Simulation summary

[r2SCAN] calcium yttrium hafnium arsenide (CaY2HfAs4) (space group P2/m): C_abs/V of a small sphere in water (400–700 nm) = 13 μm²/μm³, C_abs/V of a small sphere in water (700–1350 nm) = 4.2 μm²/μm³